First-principles data

- Mo on Ru's site in amorphous Ru50Zr50, mean over sites: RPBE on r2SCAN geometries (remark: not checked against measurements; a learned potential made the glass; some hops differ from the host atom's; sites were chosen for an easy hop of the host's atom) binding energy to a neighbouring Ru vacancy (positive if they attract) -0.12 eV